{"compound": "adsorbed CH2 on Ru(10-11)", "method": "rev-vdW-DF2", "remark": "this method missed its lab check", "E_form using CH4 gas and H2 gas as references [eV]": 0.20}